First-principles data

When an In atom (neighbours O at 2.12, 2.14, 2.15, 2.18, 2.30 and 2.33 Å; nearest metal Zn at 2.93 Å; 3.96 Å from the defect) at an O vacancy (charge +2; the missing O was bonded to 4 In; nearest metals In at 2.1 Å, In at 2.2 Å, In at 2.5 Å, In at 2.7 Å and In at 3.0 Å) in amorphous multicomponent oxide with In, Ga and Zn cations in a mole ratio of 10:1:1 is calculated with r²SCAN (remark: such values missed their lab check, which had only other elements; a learned potential made the glass; includes a lasting rearrangement of the glass; the sign means little, as η is near 1), the quadrupole coupling C_Q of ¹¹⁵In is -63 MHz and the field-gradient asymmetry η is 0.94. When an In atom (bonded to 7 O; to 6 O without the defect; 3.65 Å from the defect) at interstitial H (charge -1; as a hydroxyl; nearest metals In at 2.6 Å, In at 2.6 Å, In at 2.8 Å, In at 2.9 Å and In at 3.3 Å) in amorphous InGaO_x (In/Ga = 2/1) is calculated with HSE06 on r2SCAN geometries (remark: such values missed their lab check, which had only other elements; a learned potential made the glass; metals trap two of the electrons, and in HSE06 such forms are almost never as stable as charge +1), the quadrupole coupling C_Q of ¹¹⁵In is -236 MHz.